First-principles data

a-InGaZnO4 at a low density of 5.24 g/cm³, Ga atom (neighbours O at 1.85, 1.85, 1.86 and 1.93 Å; nearest metal Ga at 3.02 Å; 2.45 Å from the defect) at interstitial H (charge +1; as a hydroxyl; nearest metals Ga at 2.5 Å, Zn at 2.7 Å, In at 2.9 Å, Ga at 3.0 Å and In at 3.0 Å)
functional: r²SCAN
remark: such values missed their lab check; a learned potential made the glass
C_Q(⁷¹Ga): 20.6 MHz
electric-field-gradient (EFG) asymmetry η: 0.45